Calculated properties

compound; symmetry; system; functional; remark; result
a-InGaZnO4 (cooling rate 270 K/ps); -; "In atom (with a share of the trapped electrons; neighbours O at 2.12, 2.19, 2.27, 2.34 and 2.37 Å; nearest metal Ga at 2.76 Å; 2.04 Å from the defect) at an O vacancy (charge 0; the missing O was bonded to 2 In and 1 Ga; nearest metals Ga at 1.1 Å, In at 2.0 Å, In at 3.0 Å, Zn at 3.2 Å and In at 3.6 Å)"; DFT (r2SCAN); "not checked against measurements; a learned potential made the glass; includes a lasting rearrangement of the glass; with the core hole its sign may differ"; "initial-state In 1s core-level binding energy shift relative to the In average in the defect-free film 0.18 eV; initial-state contribution to the In 1s binding energy shift, referenced to the same atom with no defect present 0.05 eV"
alpha-quartz SiO2; P3221; Ir on Si's site, net spin 2 μB at charge -3 and 1 μB at charge -4; DD-r²SCAN; "the spin is unsure; an unsure charge correction; such values missed their lab check"; PL FWHM (0 K, hole capture, initial charge -4) 0.59 eV
one N atom filling a monovacancy 2.3 Å beneath the Ru(10-11) surface; -; N relaxes off the site; rev-vdW-DF2; -; "perpendicular height of nitrogen measured from the outermost atoms of the clean surface -1.17 Å; N off-centering distance 1.31 Å; nearest N–Ru separation 1.92 Å; net Bader charge of N -0.84 e; maximum relaxation distance of any host atom 0.28 Å"